Compound; Symmetry; System; Functional; Result
wurtzite AlN; P63mc; Ca on Al's site, charge 0, spin 1/2, about Cs symmetry; DD-PBE0 on HSE06 geometries; "N↑ − N↓ summed over all Al atoms -0.01 electrons; N↑ − N↓ summed over all Ca atoms 0.05 electrons; N↑ − N↓ summed over all N atoms 0.96 electrons"
α-Al2O3; R-3c; Nb on Al's site, charge -1, spin 3/2, about C3 symmetry; DD-PBE0 on HSE06 geometries; "N↑ − N↓ summed over all Al atoms 0.10 electrons; N↑ − N↓ summed over all Nb atoms 2.21 electrons; N↑ − N↓ summed over all O atoms 0.69 electrons"